## ordered LaAl2Sn0.5Si1.5 (space group Amm2, orthorhombic)
PBEsol results
average distance between Sn and its 5 nearest neighbours: 2.741 angstrom